r2SCAN+rVV10 gives NiO₄F₂ (#29) an avg. Bader vol. (Ni) of 8.2 Å3, an avg. Bader vol. (O) of 13.2 Å3 and an avg. Bader vol. (F) of 14.2 Å3.

DFT (r2SCAN) gives Ca3MgPd4 (P4/mmm) an avg. Bader vol. (Ca) of 13.3 Å3, an avg. Bader vol. (Mg) of 6.1 Å3 and an avg. Bader vol. (Pd) of 28.6 Å3.

DFT (r2SCAN) predicts that Na₃EuP₂O₈ (#12) has an avg. Bader vol. (Na) of 8.4 Å3, an avg. Bader vol. (Eu) of 15.4 Å3, an avg. Bader vol. (P) of 2.8 Å3 and an avg. Bader vol. (O) of 15.8 Å3.

DFT (r2SCAN) predicts that RhCeH (#36) has an avg. Bader vol. (Ce) of 20.6 Å3, an avg. Bader vol. (Rh) of 22.6 Å3 and an avg. Bader vol. (H) of 7.7 Å3.

DFT (r2SCAN) predicts that Ga₈MnY₂ (#123) has an avg. Bader vol. (Y) of 15.2 Å3, an avg. Bader vol. (Mn) of 13.1 Å3 and an avg. Bader vol. (Ga) of 20.0 Å3.

DFT (r2SCAN) gives Hf3NiRu2 (P4/mmm) an avg. Bader vol. (Hf) of 13.3 Å3, an avg. Bader vol. (Ni) of 17.4 Å3 and an avg. Bader vol. (Ru) of 21.0 Å3.

DFT (r2SCAN) gives SnLa (#63) an avg. Bader vol. (La) of 26.7 Å3 and an avg. Bader vol. (Sn) of 37.8 Å3.

DFT (r2SCAN) predicts that Ba2PdSi (Amm2) has an avg. Bader vol. (Ba) of 31.4 Å3, an avg. Bader vol. (Pd) of 32.7 Å3 and an avg. Bader vol. (Si) of 32.0 Å3.

r2SCAN+rVV10 gives In2SnTe (I-42d) an avg. Bader vol. (In) of 29.6 Å3, an avg. Bader vol. (Sn) of 38.2 Å3 and an avg. Bader vol. (Te) of 46.1 Å3.

r2SCAN+U+rVV10 gives MoHC₂O₃Cl₆ (#2) an avg. Bader vol. (Mo) of 11.4 Å3, an avg. Bader vol. (H) of 2.1 Å3, an avg. Bader vol. (C) of 5.2 Å3, an avg. Bader vol. (O) of 16.4 Å3 and an avg. Bader vol. (Cl) of 29.7 Å3.

DFT (r2SCAN) gives Nb₇S₈ (#156) an avg. Bader vol. (Nb) of 13.6 Å3 and an avg. Bader vol. (S) of 19.8 Å3.

r2SCAN+rVV10 predicts that (N2H6)(HPO3F)2 (C2/c) has an avg. Bader vol. (N) of 12.2 Å3, an avg. Bader vol. (H) of 1.8 Å3, an avg. Bader vol. (P) of 2.9 Å3, an avg. Bader vol. (O) of 17.9 Å3 and an avg. Bader vol. (F) of 16.5 Å3.

DFT (r2SCAN) gives Sn₂La₃O (#62) an avg. Bader vol. (La) of 25.0 Å3, an avg. Bader vol. (Sn) of 47.6 Å3 and an avg. Bader vol. (O) of 14.8 Å3.

DFT (r2SCAN) gives V₂Ti₂GaSe₈ (#44) an avg. Bader vol. (Ga) of 15.0 Å3, an avg. Bader vol. (Ti) of 9.9 Å3, an avg. Bader vol. (V) of 10.8 Å3 and an avg. Bader vol. (Se) of 28.4 Å3.

r2SCAN+rVV10 gives BiTe₂Br₄ (#2) an avg. Bader vol. (Bi) of 22.4 Å3, an avg. Bader vol. (Te) of 36.1 Å3 and an avg. Bader vol. (Br) of 37.9 Å3.

DFT (r2SCAN) predicts that IrAgAc₂O₈ (#2) has an avg. Bader vol. (Ag) of 17.5 Å3, an avg. Bader vol. (Ac) of 20.4 Å3, an avg. Bader vol. (Ir) of 10.2 Å3 and an avg. Bader vol. (O) of 12.8 Å3.